First-principles data

| crystal | space group | measured | theory | formation energy [eV/atom] |
|---|---|---|---|---|
| Zn$_2$HgCa$_2$ | I4/mmm, tetragonal | - | DFT-r2SCAN | -0.22 |
| Na$_2$TeO$_3$ | Cc, monoclinic | Na2TeO3 (P21/c): formation enthalpy = -1003 kJ/mol, or -1.733 eV/atom | r2SCAN+rVV10 | -1.60 |
| cubic antiperovskite Mg$_3$AsN | - | - | r2SCAN+rVV10 | -0.92 |
| Pd$_2$CaAs$_2$ | I4/mmm, tetragonal | - | DFT-r2SCAN | -0.80 |
| NiCs$_2$I$_6$ | I4/mmm, tetragonal | - | r2SCAN+rVV10 | -0.87 |
| AlCdCl$_4$ | P-1, triclinic | - | HSE06+D3 | -1.47 |
| Pd$_3$MgLu$_2$ | P4/mmm, tetragonal | - | DFT-PBEsol | -0.84 |
| calcite-type AlBO$_3$ | - | - | DFT-PBEsol | -2.79 |
| Bi4O7 | P21 | - | r2SCAN+rVV10 | -1.24 |
| AgPt$_2$H | P3m1, trigonal | - | DFT-r2SCAN | 0.02 |
| GaAl3O6 | Pna21 | - | DFT-r2SCAN | -2.98 |
| Ga$_2$CuZr | P4/mmm, tetragonal | - | DFT-r2SCAN | -0.47 |
| Ga$_2$LiNaTe$_4$ | C2, monoclinic | - | r2SCAN+rVV10 | -0.69 |
| Ba$_2$H$_3$Cl | P-3m1, trigonal | - | rev-vdW-DF2 | -1.18 |
| BaAsO$_2$I | Ama2, orthorhombic | - | r2SCAN+rVV10 | -2.02 |
| TiNF | P4/nmm | - | r2SCAN+rVV10 | -2.54 |
| perovskite CaZrS3 | Pnma | - | r2SCAN+rVV10 | -2.05 |
| ThPN | P2$_1$/m, monoclinic | - | DFT-HSE06 | -1.40 |
| AgSr$_2$ | I4/mmm, tetragonal | - | r2SCAN+rVV10 | -0.14 |
| Pt$_4$Li$_5$ | P-3m1, trigonal | - | DFT-PBEsol | -0.51 |
| SnHfS$_3$ | R-3, rhombohedral | - | r2SCAN+rVV10 | -1.21 |
| Ge$_6$Si | R-3, rhombohedral | - | r2SCAN+rVV10 | 0.00 |
| Nb12SnGe3 | Fm-3 | - | DFT-r2SCAN | -0.30 |
| TlTiSbO6 | P312 | - | DFT-r2SCAN | -1.91 |